Computed values

Crystal; System; Method; Remark; ETS relative to the separated reactants [eV]; ΔE‡ (from the adsorbed state) [eV]; Transition-state destabilization by the inhibitor (positive if raised), inhibited minus uninhibited surface at their respective best sites [eV]
amorphous SiO2 surface bearing 4.1 OH groups per nm²; "reaction O-H* + Hf(MeCp)2Me(OMe) → O-Hf(MeCp)2Me* + MeOH (Hf(MeCp)2Me(OMe) = methoxo(methyl)bis(methylcyclopentadienyl)hafnium) at a full inhibitor layer of butylphosphonic acid (bound by BuPO3H2 + OH* → PC4H10O3* + H2O; 3.4 per nm²), 1.45 nm² cell"; r²SCAN+rVV10; "not checked against measurements; a higher saddle may lie on the way; a spectator ligand has slipped on or left its metal; an unconfirmed saddle; one patch of a glass that a learned potential made; the slab has a lower form"; 2.36; 3.37; 3.17